Calculated properties

We ran r²SCAN on HSE06 geometries on the O_N–C_N pair in h-boron nitride in P63/mmc, no. 194 (at the measured lattice, charge +1, spin 1/2, about Cs symmetry, nucleus: B with 2 N at 1.43 Å and 1 C at 1.52 Å, 1.52 Å from the atom with the most spin) (remark: in a test radical the isotropic part was over 25% off the all-electron value) and found that its isotropic ¹¹B hyperfine coupling a is -20.6 MHz and its axial ¹¹B hyperfine coupling b (A∥ = a + 2b) is -1.46 MHz.